crystal & case & functional & remark & Ru 3d5/2 BE (vs. E_F, one-point calibration to experiment) [eV] & ΔBE(Ru 3d5/2) vs. the substrate peak [eV] & Ru 3d5/2 XPS shift due to initial-state effects, measured from the substrate's own peak [eV] & final-state component of the Ru 3d5/2 CLS (referenced to the substrate line) [eV] \\
\hline
H_fcc/Ru(0001) at θ_H = 1 & surface Ru atom (bonded to 2 H and 9 Ru; level with the adsorbate-free surface's top heavy atom; one of 2 alike) beside reacted hexafluorobutadiene (turned into C4HF6 (with H from the slab, on Ru)), surface coverage 0.99 nm⁻² & r2SCAN ΔSCF on r2SCAN+rVV10 geometries & its lab check passed, but had no case like this; other products may be lower & 279.71 & -0.28 & -0.22 & -0.06 \\